Computed values

Within r2SCAN+rVV10, In₂AlP₃ in #164 (-1% biaxial strain in the (0001) plane) is found to have a N(E) within ~0.2 eV of E_F of 0.433 states/eV per atom, an elastic strain energy of 1.685 meV/atom and an average in-plane stress (tensile positive) of -1.539 GPa.

Within optB88-vdW, PdGeSi in #107 is found to have a N(E) within ~0.2 eV of E_F of 0.523 states/eV per atom and an avg. Fermi velocity v_F of 7.745 10⁵ m/s.

Within PBEsol+D3, ordered Sn₀.₅Ge₁.₅C in #156 is found to have a N(E) within ~0.2 eV of E_F of 0.121 states/eV per atom.

Within OFR2, CaY3 in P4/mmm is found to have a N(E) within ~0.2 eV of E_F of 1.671 states/eV per atom, an avg. Fermi velocity v_F of 1.941 10⁵ m/s and an energy difference ΔE with respect to the P6̄m2 phase of 28.30 meV/atom.

ordered Hf₀.₅Ti₀.₅Te₃ in #6 was studied in rev-vdW-DF2, where its N(E) within ~0.2 eV of E_F equals 0.347 states/eV per atom.

PtZn₃ in #194 was studied in OFR2, where its N(E) within ~0.2 eV of E_F equals 0.299 states/eV per atom.

L12 Ni₃Pd in #221 was studied in LAK, where its N(E) within ~0.2 eV of E_F equals 1.155 states/eV per atom, its spin polarization near the Fermi level equals -79.44 % and its highest spin magnetic moment among all atomic sites equals 0.986 μ_B.

Sr2Fe2OS2H2 in I4/mmm (on the lattice of Sr2Fe2OS2F2) was studied in GGA-PBEsol, where its N(E) within ~0.2 eV of E_F equals 0.534 states/eV per atom, its spin polarization near the Fermi level equals -28.59 % and its highest spin magnetic moment among all atomic sites equals 2.912 μ_B.

Within BLYP, Ta₂CrIr in #123 (-3.6% biaxial strain in the (001) plane) is found to have a N(E) within ~0.2 eV of E_F of 0.698 states/eV per atom, an avg. Fermi velocity v_F of 3.370 10⁵ m/s, an elastic strain energy of 28.16 meV/atom and an average in-plane stress (tensile positive) of -8.833 GPa.

Within HSE06 hybrid DFT, V₂GaC MAX phase (+3.6% uniaxial strain along [11-20]) is found to have a N(E) within ~0.2 eV of E_F of 0.428 states/eV per atom, an elastic strain energy of 14.58 meV/atom and an applied uniaxial stress (σ > 0 for tension) of 10.47 GPa.

Within DFT-LDA, ordered Mg₀.₅Hg₀.₅S in #141 (on the lattice of MgCdS2) is found to have a N(E) within ~0.2 eV of E_F of 0.139 states/eV per atom.

La₂Sc₃P₄As in #44 (+2.4% biaxial strain in the (010) plane, other dimensions held) was studied in r2SCAN meta-GGA, where its N(E) within ~0.2 eV of E_F equals 0.070 states/eV per atom, its elastic strain energy equals 16.54 meV/atom and its average in-plane stress (tensile positive) equals 4.507 GPa.

Within r2SCAN+SOC, TiTaWRu₃ in #156 is found to have a N(E) within ~0.2 eV of E_F of 1.176 states/eV per atom.

Within r2SCAN meta-GGA, Y₆InBiO₂ in #225 is found to have a N(E) within ~0.2 eV of E_F of 0.890 states/eV per atom.

RhPdZnAl in #99 (+3% uniaxial strain along [110], other dimensions held) was studied in MS2, where its N(E) within ~0.2 eV of E_F equals 0.283 states/eV per atom and its avg. Fermi velocity v_F equals 6.198 10⁵ m/s.

Within rev-vdW-DF2+SOC, CrGe in #198 (+1.5% biaxial strain in the (001) plane, other dimensions held) is found to have a N(E) within ~0.2 eV of E_F of 1.022 states/eV per atom, a highest spin magnetic moment among all atomic sites of 1.089 μ_B and a magnitude of the largest atomic orbital magnetic moment of 0.004 μ_B.